Computed values

ordered Hf0.5Zr0.5O2 (space group P2_1, No. 4), Zn atom occupying a Zr lattice site, atomically ordered alloy | r2SCAN (remark: this charge state isn't settled) | distance from the Zn atom to its nearest neighbour, O (charge +1) 1.99 Å | displacement of the Zn atom from the lattice site (charge +1) 0.21 Å